DFT results

When a neutral silicon vacancy defect (site 2 of 5) in TaSi5C6 (P3m1, no. 156) (vs. pure elements, 48 atoms/cell) is calculated with DFT-r2SCAN, the formation energy E_f is 5.75 eV.
When a neutral tellurium-on-zinc antisite (site 1 of 3) in HgZn3Te4 (P3m1, no. 156) (vs. pure elements, 32 atoms/cell) is calculated with DFT-PBE, the formation energy E_f is 2.47 eV.
We ran DFT (LDA) on a neutral selenium vacancy defect (next to 3 V) in VTaSe4 (P-6m2, no. 187) (referenced to the elemental phases, 24 atoms per supercell, biaxial ε_∥ = -0.8% in (0001)) (remark: doubtful: it includes the strain energy of another functional's geometry) and found that its formation energy E_f is 1.71 eV.
When a neutral tungsten-on-tellurium antisite in WMoSe3Te (P3m1, no. 156) (vs. pure elements, 24 atoms/cell) is calculated with rev-vdW-DF2, the formation energy E_f is 4.48 eV.
We ran SevenNet-0 (machine-learned potential) on a neutral nitrogen vacancy defect (next to 3 Ge) in Ge3Si3N8 (R3, no. 146) (vs. pure elements, 28 atoms/cell) and found that its formation energy E_f is 1.48 eV.
When a neutral silicon-on-iron antisite in L21 Co2FeSi (vs. pure elements, 32 atoms/cell) is calculated with PET-OMat-S (machine-learned potential), the formation energy E_f is -0.46 eV.
We ran MACE-MPA-0 (machine-learned potential) on a neutral yttrium interstitial in rocksalt yttrium monobismuthide (32-atom host supercell, Y-rich regime) and found that its formation energy E_f is 2.90 eV.
We ran PET-OMat-S+D3(BJ) (machine-learned potential) on a neutral S vacancy in Hf3SSe5 (P3m1) (36-atom cell, from the pure elements) and found that its formation energy E_f is 4.20 eV.